In$_4$AsP$_3$ (#215), interstitial sodium (Na$_{i}$), chemically ordered alloy, elemental reservoirs (Δμ$_i$ = 0 for all species) | DFT-HSE06 (remark: a lower state may be missing; not checked against measurements) | formation energy with Fermi level in mid gap 0.00 eV | most stable charge with Fermi level in mid gap 1 e | formation energy with Fermi level at valence band top (charge +1) -0.58 eV
zinc(II) oxide, gallium–vacancy complex (Ga$_{Zn}$–V$_{Zn}$), charge 0, spin 1/2, about C1 symmetry, nucleus: O with 3 Zn at 2.00 to 2.01 Å, with the most spin | DFT-HSE06 | isotropic ¹⁷O hyperfine coupling a -55.4 MHz | axial ¹⁷O hyperfine coupling b (A∥ = a + 2b) -126 MHz | quadrupole coupling eQVzz/h of ¹⁷O -13.2 MHz | field-gradient asymmetry η 0.01 | net spin on the atom (in its Voronoi cell) 0.857 electrons | net s spin on the atom (in its PAW sphere) 0.013 electrons
Si$_3$N$_4$ (amorphous, 4.3 NH$_2$ + 4.3 NH per nm²), N atom (bonded to 2 C and Sn, and to Si of the surface) of intact adsorbed Sn(NMe2)4, 0.86 nm⁻² coverage | HSE06 ΔSCF on r²SCAN+rVV10 geometries (remark: not checked against measurements; one small patch, and a learned potential made the glass; the surface is metastable, as it has a lower form; partly dissociated, with a bond stretched by over 18%; a bond of the surface opens) | core-level N 1s binding-energy shift (relative to N bonded to 2 C and Sn in gaseous Sn(NMe2)4) 0.26 eV
α-quartz SiO2 (P3221), As on Si's site next to P on Si's site, charge -1, spin 1/2, about C1 symmetry, nucleus: O with 1 P at 1.45 Å, 2.76 Å from the atom with the most spin | DFT-HSE06 (remark: this charge is never the stable one) | isotropic ¹⁷O hyperfine coupling a -50.4 MHz | axial ¹⁷O hyperfine coupling b (A∥ = a + 2b) -2.97 MHz | quadrupole coupling eQVzz/h of ¹⁷O -4.25 MHz | field-gradient asymmetry η 0.21 | net spin on the atom (in its Voronoi cell) 0.045 electrons | net s spin on the atom (in its PAW sphere) 0.005 electrons
reaction Ti(CH3NCH2)(N(CH3)2)Cl2* → Ti(N(CH3)2)Cl2* + CH3NCH2* on Al-terminated γ-TiAl(110) | rev-vdW-DF2 (remark: this method missed its lab check) | activation barrier from the adsorbed reactant 0.63 eV
nitrogen vacancy near the Si$_4$O$_5$N$_2$/Si(001) interface, at a depth of 1.9 Å in amorphous Si$_4$O$_5$N$_2$ from interface 2, 3-fold coordinated by Si | HISS (remark: one site in one model; the defect moves or rebonds away from this site; a lower state of another sort isn't counted; the same calculation in HSE06 missed its lab check) | effective correlation energy U (charge 0) -0.36 eV
nickel monoaluminide (#221), aluminum vacancy (V$_{Al}$) | PBEsol + dilute-defect thermodynamics with r²SCAN vibrations (remark: the same calculation in r2SCAN missed its lab check on diffusion in compounds) | log10 of the equilibrium concentration per lattice site at 400 °C (stoichiometric crystal) -14.3 | log10 of the equilibrium concentration per lattice site at 400 °C (0.2 at.% excess Al) -17.2 | log10 of the equilibrium concentration per lattice site at 400 °C (0.2 at.% excess Ni) -12.8
gaseous TiCl(NH2)⁻, doublet, anion of: amidochlorotitanium | ωB97M-V//ωB97X-D3(BJ) | electronic energy of the quartet relative to the doublet 0.31 eV
neutral N atom interacting with a neutral In atom in vacuum, energies in the center-of-mass system, classical scattering by the repulsive branch of the lowest state identified | scalar-relativistic CCSD(T) (remark: not checked against measurements) | momentum-transfer cross section (at 100 eV) 2.80 Å² | momentum-transfer cross section (at 300 eV) 1.63 Å² | momentum-transfer cross section (at 1000 eV) 0.812 Å² | momentum-transfer cross section (at 3000 eV) 0.363 Å²
clean (10$\bar{1}$0) surface of AlN, F atom (bonded to W, and to Al of the surface; one of 3 alike) of intact adsorbed WF6, 1.08 nm⁻² coverage | r²SCAN on r²SCAN+rVV10 geometries (remark: partly dissociated, with a bond stretched by over 18%; at best metastable, as a reacted form is lower) | Bader charge of F (ground state) -0.81 e | range of the initial-state F 1s shifts over the like atoms (highest less lowest) 0.19 eV
bare NiSi(010), in the setting Pnma, whose b is the shortest axis, Si atom (in I2Si; bonded to 2 I, and to 2 Si of the surface) of reacted SiI4 (split into I2Si (on Ni and Si) and 2 × I (on Ni and Si)), coverage 0.89 per nm² | r²SCAN+rVV10 (remark: the thin slab distorts; the surface is metastable, as it has a lower form; other products may be lower) | shortest bond length Si-I 2.55 Å | longest bond length Si-I 2.59 Å | shortest bond length Si-Si (to the surface) 2.29 Å | longest bond length Si-Si (to the surface) 2.33 Å | height above the adsorbate-free surface's top heavy atom 1.6 Å
bcc W(110) roughened by 0.5 monolayer of its own atoms on random lattice sites, mean of 2 samples, 114 Å² surface cell | DFT-r2SCAN (remark: not checked against measurements) | fraction of reflected electrons that keep their in-plane wavevector 0.31 | fraction of electrons reflected into another band 0.40
sinoite (disilicon dinitride oxide), nitrogen–silicon divacancy (V$_{N}$–V$_{Si}$), charge +1, spin 1, about C1 symmetry, nucleus: Si with 1 O at 1.61 Å and 3 N at 1.70 to 1.95 Å, 6.61 Å from the atom with the most spin | PBEsol on HSE06 geometries | net spin on the atom (in its Voronoi cell) 0.014 electrons
clean Si-Co-Si trilayer-terminated CoSi$_2$(111), C atom (bonded to H, 2 C and Pt, and to Si of the surface) of intact adsorbed Pt(MeCp)Me3, 0.91 nm⁻² coverage | PBEsol ΔSCF on r²SCAN+rVV10 geometries (remark: its lab check passed, but had no case like this) | core-level C 1s binding energy (from the Fermi level, calibrated to one measured line) 284.90 eV
the aqueous conversion of [Ni(C6H4O2)(OH)(H2O)3]⁻ (octahedral, triplet, ligand bound by 2 phenolic O) to [Ni(C6H4O2)(OH)(H2O)2]⁻ (square pyramidal, triplet, ligand bound by 2 phenolic O), balanced by liquid water; ligand, in any protonation state: catecholate | ωB97M-V/SMD//B3LYP-D4 with no outer waters (remark: not checked against measurements) | standard Gibbs energy change at 25 °C 3.2 kJ/mol
bixbyite indium(III) oxide (#206), sulfur substituting for oxygen (S$_{O}$), energetically preferred configuration in each charge state | DFT-HSE06 (remark: not checked against measurements) | lowest principal value of the elastic dipole (positive if it expands the crystal) (charge +2, Fermi level at the valence band top) 10.2 eV | middle principal value of the elastic dipole (positive if it expands the crystal) (charge +2, Fermi level at the valence band top) 15.0 eV | highest principal value of the elastic dipole (positive if it expands the crystal) (charge +2, Fermi level at the valence band top) 24.1 eV
a shorted capacitor of wurtzite Al0.75Sc0.25N (0001) between Si-ended NiSi2(111) electrodes, 8 cation planes thick, ordered alloy with zigzag chains of the rarer cation, fluorite-type NiSi2 strained to fit the film, abrupt single-domain model, planes counted from the interface that the polarization points away from | r²SCAN+rVV10 (remark: not checked against measurements) | mean cation Bader charge in cation plane 1 2.25 e | mean cation Bader charge in cation plane 2 2.26 e | mean cation Bader charge in cation plane 3 2.26 e | mean cation Bader charge in cation plane 4 2.26 e | mean cation Bader charge in cation plane 5 2.26 e | mean cation Bader charge in cation plane 6 2.26 e
reaction Ti(N(CH3)2)2Cl2* + Al(N(CH3)2)2* → Al(N(CH3)2)2Cl* + Ti(N(CH3)2)2Cl* on Al-terminated Al3Ti(110) | harmonic transition-state theory on r²SCAN+rVV10//rev-vdW-DF2 (remark: the same calculation in rev-vdW-DF2 missed its lab check on barriers; may include the slab's own magnetism) | log10 of the forward rate constant in s⁻¹ (200 °C, per site at unit coverages) 3.7 | log10 of the forward rate constant in s⁻¹ (300 °C, per site at unit coverages) 5.3 | log10 of the forward rate constant in s⁻¹ (400 °C, per site at unit coverages) 6.5 | log10 of the backward rate constant in s⁻¹ (300 °C, per site at unit coverages) 2.5
reaction of HCl with GaCl$_2$(H$_2$O)–AsH$_2$ (model compound for GaAs) that cleaves the Ga–As linkage in aqueous solution, reactants plus 3 explicit H2O, preformed etchant complex conc. 1 M, incoming group attaches to the metal first | PBE0-D3(BJ)/SMD//B3LYP-D4 (remark: this method missed its lab check; the metal has fewer neighbors than in many solids, so may react far more easily than its film; the metal may hold too few waters; ωB97M-V's barriers on metals are below measured ones) | Gibbs energy barrier at 25 °C (largest rise from the reactants or any minimum reached first) 44.0 kJ/mol | log10 of the Eyring rate per bond in s⁻¹ (25 °C, 1 mol/L of preassociated etchant) 5.1
polar orthorhombic HfO$_2$ (space group 29) with cation-site Er at 18.8% and compensating O vacancies on 4.69% of the O sublattice, 0 GPa, Hf$_{26}$Er$_6$O$_{61}$ quasirandom supercell, single configuration, single domain, 1-axis on the long axis, 3-axis on the polarization vector as defined from cubic fluorite | DFT-HSE06 (remark: not checked against measurements; the polar phase is strongly distorted) | piezoelectric constant d31 1.3 pm/V | piezoelectric constant d32 -0.5 pm/V | piezoelectric constant d15 4.4 pm/V | piezoelectric constant d24 8.5 pm/V
the gas-phase reaction [MgF2]2 → 2 MgF2 | a collision-limit estimate on r²SCAN-D4//PBE0-D3(BJ) (remark: not checked against measurements) | log10 of an upper bound on the high-pressure rate constant in s⁻¹ (200 °C) -11.2 | log10 of an upper bound on the high-pressure rate constant in s⁻¹ (300 °C) -6.3 | log10 of an upper bound on the high-pressure rate constant in s⁻¹ (400 °C) -2.9
diamond-cubic Ge (Fd-3m), Rh on Ge's site, net spin 0 μB at charge +1 and 1 μB at charge 0 | DD-r²SCAN (remark: such values missed their lab check) | emission width at 0 K (hole capture at charge 0) 0.08 eV
Al$_3$O$_3$N (amorphous), one H2O molecule, most stable site in a single supercell, center 1.6 Å from the nearest unperturbed host atom, shortest guest–host distance d(H–O) = 1.52 Å, static | r²SCAN+rVV10 (remark: a learned potential made the glass; bonds of the glass change; for the intact gas, which may also react with the glass) | harmonic wavenumber of the guest with the glass held still (highest mode) 3080 cm-1 | harmonic wavenumber of the guest with the glass held still (2nd highest mode) 2760 cm-1 | harmonic wavenumber of the guest with the glass held still (3rd highest mode) 1630 cm-1 | harmonic wavenumber of the guest with the glass held still (4th highest mode) 1040 cm-1 | harmonic wavenumber of the guest with the glass held still (5th highest mode) 950 cm-1 | harmonic wavenumber of the guest with the glass held still (6th highest mode) 850 cm-1
calcium-doped wurtzite ZnO (8.33% of cation sites), film orientation (0001), -2% biaxial strain, Zn$_{44}$Ca$_4$O$_{48}$ simulation cell, one quasi-random structure | DFT-r2SCAN (remark: not checked against measurements) | static permittivity perpendicular to c (at fixed strain) 8.37 | static permittivity along c (at fixed strain) 9.21